Simulation summary

pristine copper (111) substrate, Cl atom (in Al2Cl5; bonded to 2 Al) of reacted Al2Cl6 (split into Al2Cl5 (on Cu) and Cl (on Cu)), 1.14 nm⁻² coverage by PBEsol ΔSCF on r2SCAN+rVV10 geometries (remark: not checked against measurements; other products may be lower) → core-level Cl 2p3/2 binding-energy shift (relative to Cl bonded to 2 Al in gaseous Al2Cl6, after adding the adsorbate-free surface's work function) -2.79 eV
individual copper adatom on a two-monolayer pseudomorphic tungsten film on Ta(110) by DFT (PBEsol) (remark: the same calculation in r2SCAN+rVV10 missed its lab check on metal adatoms; the added element's arrangement is assumed) → adsorption energy from the free atom (negative if bound) -3.827 eV
wurtzite AlN with C on 4.17% of the anion sites and O on 4.17% of the anion sites, stress-free, Al48C2N44O2 cell by DFT-LDA → longitudinal sound speed along c at open circuit 10.78 km/s
non-crystalline Ga-Zn oxide of metal composition Ga:Zn = 1:2, Zn atom (bonded to 4 O; 2.98 Å from the defect) at an O vacancy holding one H (charge +1; as H on metal; the missing O was bonded to 4 Zn; nearest metals Zn at 1.8 Å, Zn at 2.0 Å, Zn at 2.5 Å, Zn at 3.0 Å and Ga at 3.0 Å) by DFT (r2SCAN) (remark: such values missed their lab check; a learned potential made the glass) → quadrupole coupling C_Q of ⁶⁷Zn 22.5 MHz, field-gradient asymmetry η 0.85
non-crystalline In-Ga oxide of metal composition In:Ga = 1:2, Ga atom (neighbours O at 1.83, 1.93, 1.93 and 2.21 Å; H at 1.61 Å; nearest metal Ga at 3.03 Å; 1.61 Å from the defect) at an O vacancy holding one H (charge 0; as H on metal; the missing O was bonded to 1 In and 3 Ga; nearest metals Ga at 2.1 Å, In at 2.1 Å, Ga at 2.3 Å, Ga at 2.4 Å and Ga at 3.3 Å) by DFT (r2SCAN) (remark: not checked against measurements; a learned potential made the glass; this method's Ga and In couplings were 30 to 70% too small in two measured radicals; the isotropic part lacks core polarization; this form is never the stable one in HSE06) → isotropic ⁶⁹Ga hyperfine coupling 746 MHz, principal ⁶⁹Ga hyperfine value (smallest in size) 720 MHz, principal ⁶⁹Ga hyperfine value (middle in size) 720 MHz, principal ⁶⁹Ga hyperfine value (largest in size) 797 MHz
polar orthorhombic (Pca21) HfO2 with C on 3.12% of the cation sites, no applied stress, Hf31CO64 quasirandom supercell (one configuration), homogeneous reversal via polar-spacer layer interchange by DFT (PBEsol) (remark: not checked against measurements) → switching barrier 101.6 meV per formula unit, energy of the reversed state relative to the start, with the dopants left in place 59.3 meV per formula unit, spontaneous polarization (half the charge switched along c) 48.1 μC/cm²
amorphous Si3N4 with 4.3 NH2 and 4.3 NH per nm², reaction N-H* + Hf(NMe2)4 → N-Hf(NMe2)3* + HNMe2 (Hf(NMe2)4 = tetrakis(dimethylamido)hafnium) at a full inhibitor layer of pivalic acid (bound by tBuCOOH + NH2* → C5H9O2* + NH3; 3.4 per nm²), less one molecule per cell,, 1.16 nm² cell, gas at 10 Pa by transition-state theory on rev-vdW-DF2//r2SCAN+rVV10 (remark: not checked against measurements; its edge-sharing tetrahedra may be unusually reactive; one patch of a glass that a learned potential made; the slab has a lower form; with estimated vibrations) → Arrhenius activation energy of the reaction from the adsorbed state (250 °C) 2.70 eV, log10 of the rate constant of the reaction from the adsorbed state in s⁻¹ (250 °C) -17.4, log10 of the reverse rate constant in s⁻¹ (250 °C) 10.4, log10 of the reaction probability per collision (250 °C) -30.7
amorphous SiO2 with 4.1 OH per 100 Å² of surface, reaction O-H* + HfCpCl3 → O-HfCl3* + CpH (HfCpCl3 = trichloro(cyclopentadienyl)hafnium), 1.45 nm² supercell, gas pressure 10 Pa by transition-state theory on optB88-vdW//r2SCAN+rVV10 (remark: r2SCAN+rVV10 missed its lab check on sticking probabilities; one patch of a glass that a learned potential made; the adsorbed and transition states count from slightly different forms of the surface; the reference surface relaxed to a lower form; the slab has a lower form; with estimated vibrations) → log10 of the rate constant of the reaction from the adsorbed state in s⁻¹ (250 °C) 3.5
unimolecular decomposition of TiCl4(OH2)(g) to TiCl3(OH2)(g) and Cl(g) by B2GP-PLYP-D3(BJ)//ωB97X-D3(BJ) (remark: not checked against measurements) → bond dissociation energy at 0 K 3.41 eV
the gas-phase ion-pair formation e⁻ + NbF2Cl2 → NbF2Cl⁺ + Cl⁻ + e⁻ by CCSD(T)//ωB97X-D3(BJ) (remark: not checked against measurements) → thermochemical threshold energy at 0 K 8.86 eV
Si0.5Ge0.5(100)-(2×1), with one H on each dimer atom, reaction Ge-H* + SiHCl3 → Ge-Cl* + SiH2Cl2, 1.22 nm² cell by rev-vdW-DF2//r2SCAN+rVV10 (remark: r2SCAN+rVV10 missed its lab check on barriers; one random arrangement of the alloy) → activation barrier (from the adsorbed state) 1.23 eV, transition-state energy (relative to the separated reactants) 0.92 eV
porous organosilicate glass (SiCOH) with a CH3:Si ratio of 2:3 (Si27C18O45H54 model), reaction Si-CH3 + H2O → Si-OH + CH4 of one molecule with one Si-CH3 bond, at one 1.83 Å Si–C linkage selected for a low-energy saddle point, target Si bonded to 3 O and 1 C, leaving C to 3 H and 1 Si, with Si–C–X angles of 110°, 110° and 112° by r2SCAN+rVV10 (remark: not checked against measurements; the glass is a bond-switching model) → energy of the molecule beside the bond before it reacts (relative to the free gas and the empty glass) -0.37 eV
Mn at the Σ7 (321)[-111] symmetric tilt grain boundary in fcc Rh, substituting for Rh, 3.7 solute atoms per nm² by DFT (PBEsol) → magnetic moment of the Mn solute 3.10 μB
aluminum-doped wurtzite Zn0.67Mg0.33O (4.17% of the cation sites) with 2.08% compensating cation vacancies, unstressed single-domain crystal, disorder represented by a single Zn29Mg16Al2O48 quasirandom cell by DFT (PBEsol) (remark: not checked against measurements) → elastic constant C11 190 GPa, elastic constant C12 109 GPa, elastic constant C13 95 GPa, elastic constant C33 176 GPa, elastic constant C44 40 GPa
Pca2₁ HfO2 with 6.25% Mg on cation sites, compensated by vacancies on 3.12% of O sites, no applied stress, one SQS realization with cell contents Hf30Mg2O62 by DFT (PBEsol) (remark: not checked against measurements) → computed band gap (counting any defect levels) 3.84 eV
non-crystalline In-Zn oxide of metal composition In:Zn = 5:1, O atom (bonded to 4 In; 3.42 Å from the defect) at an O vacancy holding one H (charge -1; as H on metal; the missing O was bonded to 3 In; nearest metals In at 1.9 Å, In at 2.0 Å, In at 2.4 Å, In at 2.7 Å and Zn at 4.0 Å) by DFT (r2SCAN) (remark: not checked against measurements; a learned potential made the glass; the structure isn't a minimum in HSE06; it may ionize in a larger cell; metals trap two of the electrons, and in HSE06 such forms are almost never as stable as charge +1; without the cell's charged background, about 0.2 eV higher per unit of positive charge; with the core hole its sign may differ) → initial-state O 1s binding-energy shift (relative to its element's mean in the defect-free film) 0.30 eV, initial-state O 1s binding-energy shift (relative to the same atom without the defect) -0.15 eV
N on O's site in amorphous In-Ga-Zn oxide (In:Ga:Zn = 1:2:1), at an O site originally bonded to Ga at 1.84 Å, Zn at 1.92 Å, In at 2.10 Å by DFT (r2SCAN) (remark: a learned potential made the glass; not checked against measurements, and a related check on crystals missed; a single hole may be bound too weakly; one site in one model; includes a lasting rearrangement of the glass) → effective correlation energy U 1.29 eV
InGaZnO4 in the amorphous state, O atom (bonded to 3 In and 1 Ga; 3.59 Å from the defect) at interstitial H (charge -1; as a hydroxyl; nearest metals Ga at 2.7 Å, In at 2.8 Å, In at 2.8 Å, Zn at 2.9 Å and In at 2.9 Å) by DFT (r2SCAN) (remark: such values missed their lab check; a learned potential made the glass; it may ionize in a larger cell; metals trap two of the electrons, and in HSE06 such forms are almost never as stable as charge +1) → quadrupole coupling C_Q of ¹⁷O -2.26 MHz, field-gradient asymmetry η 0.69
polar orthorhombic (Pca21) ZrO2 with Ca on 9.38% of the cation sites and compensating vacancies on 4.69% of the O sites, stress-free, one quasi-random Zr29Ca3O61 cell, single domain, axis 1 the long one and 3 along the polarization as counted from fluorite by r2SCAN+rVV10 (remark: the polar phase is strongly distorted; functionals disagree widely) → clamped-ion piezoelectric constant e33 0.44 C/m², internal-strain part of the piezoelectric constant e33 -1.24 C/m²
gas-phase dissociative ionization e⁻ + OtBu → tBu⁺ + O + 2 e⁻, parent molecule: tert-butoxyl radical by ωB97M-V//ωB97X-D3(BJ) (remark: not checked against measurements) → thermochemical threshold energy at 0 K 10.59 eV
substitutional Si on the Hf site at the 90° head-to-tail (011) domain wall of orthorhombic Pca2_1 HfO2, b–c exchange twin via (a,c,b), q = 0, defect at x = 0, y = 0, z = 0 in the non-polar parent cell, areal defect density on the wall 1/(74 Å²) by HSE06 on r2SCAN+rVV10 geometries (remark: not checked against measurements) → size of its energy difference between the two domains 0.002 eV
GaAl7N8 (space group Cm), H on N's site, an ordered alloy, on the 4b site with 3 Al + 1 Ga neighbours at a mean 1.90 Å by DD-RSH-CAM → distance from the H atom to its nearest neighbour, Ga (charge +2) 2.05 Å, displacement of the H atom from the lattice site (charge +2) 0.13 Å, distance from the H atom to its nearest neighbour, Al (charge 0) 1.66 Å, displacement of the H atom from the lattice site (charge 0) 1.12 Å, distance from the H atom to its nearest neighbour, Al (charge -1) 1.71 Å, displacement of the H atom from the lattice site (charge -1) 1.17 Å
CCHN on Al/Ni-terminated NiAl(110) by rev-vdW-DF2 → C-N bond length within the adsorbate 1.39 Å
amorphous In-Ga-Zn oxide (In:Ga:Zn = 4:2:3), O atom (bonded to 2 In and 1 Ga; to 1 In, 1 Ga and 1 Zn without the defect; 3.16 Å from the defect) at an O vacancy (charge 0; the missing O was bonded to 1 In, 1 Ga and 1 Zn; nearest metals In at 1.4 Å, Zn at 1.9 Å, Zn at 2.7 Å, Ga at 3.1 Å and In at 3.4 Å) by HSE06 on r2SCAN geometries (remark: such values missed their lab check; a learned potential made the glass) → quadrupole coupling C_Q of ¹⁷O 5.48 MHz